| compound | space group | case | functional | result |
|---|---|---|---|---|
| Sr2ScTaO6 | C2/m | - | HSE06 | lattice constant a 9.841 Å; lattice constant b 5.696 Å; lattice constant c 5.719 Å |
| Ga2AlAsSb2 | P2 | P substituting for Sb (site 3 of 3), 1 in 8 | r²SCAN | lattice constant a 5.940 Å; lattice constant b 5.942 Å; lattice constant c 9.335 Å; mean distance from the doped site to its 4 nearest neighbours 2.409 Å; change in volume per atom -2.962 % |